Within r²SCAN+U+rVV10, monoclinic CsLiMg3Co8Si16O40F8 (#12) is found to have a formation energy of -2.80 eV/atom.
monoclinic BaMnSbSe4 (#12) was studied in DFT-r2SCAN, where its density equals 4.68 g/cm³ and its energy above competing phases equals 50 meV/atom.
Within r²SCAN+U+rVV10, monoclinic Mn2WO7 (#4) is found to have a formation energy of -1.95 eV/atom.
monoclinic BiP2O6F (#14) was studied in r²SCAN+rVV10, where its formation energy equals -2.17 eV/atom.